DFT results

Compound, Symmetry, Case, Method, Result
CrTa3, "Pm-3n, cubic", "double counting: fixed, bands: pbesol, kelvin: 600", "PBEsol+DMFT at 600 K with a fixed double counting, paramagnetic", charge gap of the paramagnetic DMFT solution 0.0 eV; effective mass enhancement from dynamical mean-field theory 1.74; Sommerfeld coefficient γ per formula unit from DMFT 27.6 mJ/(mol K²); long-lived local magnetic moment (DMFT) 1.26 μB; DMFT instantaneous local magnetic moment 2.41 μB
Fe4LaSi2, "R-3m, rhombohedral", -, r²SCAN, max. atomic moment 2.55 μB; spontaneous magnetization 0.96 T; absolute DOS spin polarization at EF 12 %; ferromagnetic stabilization energy relative to the lowest competing magnetic order 12 meV per magnetic atom
CaP4, "P21/c, monoclinic", -, r²SCAN, magnetic moment 0.00 μ_B/atom
TiCu2O4, "I4/mmm, tetragonal", -, r²SCAN, E_form -1.49 eV atom⁻¹
Ni4Mn4SbAs3, "P-43m, cubic", -, r²SCAN, ρ 7.25 g/cm3; ΔE vs. competing phases 16 meV atom⁻¹; energy of cohesion 3.95 eV atom⁻¹; N(EF) 0.31 per eV per atom
Ti5Ge2, "P21/m, monoclinic", no spin, r²SCAN+rVV10, ρ 5.59 g/cm3; energy of cohesion 5.24 eV atom⁻¹; N(EF) 0.613 per eV per atom
GeSb4Se4, "P-3m1, trigonal", -, r²SCAN+D4, V/N 27.9 Å³/atom
PdFeAs, "P4/nmm, tetragonal", -, GGA-PBEsol, max. atomic moment 1.05 μB; spontaneous magnetization 0.27 T; absolute DOS spin polarization at EF 83 %; ferromagnetic stabilization energy relative to the lowest competing magnetic order 6 meV per magnetic atom